Computed values

| compound | case | theory | remark | thermodynamic transition level ε(+2/+1) relative to the 4H-SiC valence band maximum [eV] | ε(+2/+1) relative to the conduction band minimum of 4H-SiC, measured downward [eV] | Fermi level above the amorphous SiO2 VBM at which charge states +2 and +1 have equal formation energy [eV] | energy from the +2/+1 transition level up to the amorphous SiO2 CBM [eV] | thermodynamic transition level ε(+1/0) relative to the 4H-SiC valence band maximum [eV] | ε(+1/0) relative to the conduction band minimum of 4H-SiC, measured downward [eV] |
|---|---|---|---|---|---|---|---|---|---|
| vacant C site near the interface of SiO2 on 4H-SiC(1-100) | depth 0.2 Å on the 4H-SiC side of interface 2, 1O+3Si coordination | HSE06 | one site in one model; a metastable level; the defect moves or rebonds away from this site; includes a wider rearrangement of the stack; this method missed its lab check | 0.54 | 2.60 | 3.04 | 4.44 | 0.09 | 3.05 |